GeSi3O in P3 by DFT-HSE06 => calculated band gap E$_g$ 1.20 eV
CuSi2P3 in Cc by DFT-r2SCAN => mass density 3.30 g cm⁻³, cohesive energy per atom 4.17 eV atom⁻¹
(103) Mn$_2$Fe surface in I4/mmm by DFT-r2SCAN => r2SCAN energy change on adsorption of N$_2$ without dissociation -1.16 eV
(111) IrCuGa$_2$ surface in Cmme by DFT-r2SCAN => specific surface energy 1.27 J m⁻²
SrO$_2$ in P3$_1$21 by DFT-r2SCAN => mass density 4.64 g cm⁻³, signed distance to the hull of all other phases (positive above) 78 meV/atom, cohesive energy per atom 4.51 eV atom⁻¹ [experimental value: SrO2 (I4/mmm): density 4.78 g/cm³]
ZrCu2As2 in P63/mmc by r2SCAN+rVV10 => mass density 7.19 g cm⁻³, signed distance to the hull of all other phases (positive above) 83 meV/atom, cohesive energy per atom 4.58 eV atom⁻¹, DOS at E$_F$ 0.29 per eV per atom
Mo$_2$Re$_3$O$_2$N$_8$H$_5$ in Cm by DFT-HSE06 => calculated direct band gap 1.30 eV
Bi$_3$AsSe$_3$ in P2$_1$/m by DFT-HSE06 => calculated direct band gap 0.71 eV
K$_8$SiTe$_3$F$_6$ in Pm-3m by DFT-HSE06 => calculated band gap E$_g$ 3.19 eV
orthorhombic CsZn5GaS7 in Pmn21 by r2SCAN+rVV10 => mean atomic volume 21.7 Å³ per atom
Li$_3$In$_3$Ga$_2$Nb$_4$O$_8$ in P3 by DFT-r2SCAN => mean atomic volume 13.2 Å³ per atom
BaSr3In2O6Cl2 in P21 by DFT-r2SCAN => shear modulus 38 GPa, Young modulus 98 GPa
(111) Gd$_3$Ir surface in Pnma by r2SCAN+rVV10 => vacuum work function 2.95 eV
orthorhombic Ta5WCrC5 in Cmmm by DFT-r2SCAN => shear modulus 194 GPa, Young modulus 478 GPa
Nb$_5$B$_2$HSe in I4/mcm by DFT-r2SCAN => mass density 8.13 g cm⁻³, cohesive energy per atom 6.10 eV atom⁻¹, DOS at E$_F$ 0.432 per eV per atom
(331) ZrCoBi surface in F-43m, non-spin-polarized by DFT-r2SCAN (remark: may be polar) => specific surface energy 1.74 J m⁻²